fluorinated wurtzite ZnO(10-10), with 11.9 F per nm², ligand transfer F* + AlCl(CH3)2 → Cl* + AlF(CH3)2, which hands Cl to a top Zn atom (originally bonded to 4 F and 1 O; already with 1 Cl in place of as many F), 1.34 nm² cell
functional: r²SCAN+rVV10
remark: this method missed its lab check on barriers; a higher saddle may lie on the way; a lower path may exist; a more strongly bound state lies off this path; the surface is metastable, as it has a lower form
Ea,overall (largest rise from any state to a later one, incl. desorption): 1.76 eV